Cu3MnV4O14 (P1); r2SCAN+U; E(VB) − E(VB−1) in the spin channel of the valence-band maximum: 0.67 eV
K3IrO5 (P3121); r2SCAN; E(VB) − E(VB−1) in the spin channel of the valence-band maximum: 0.00 eV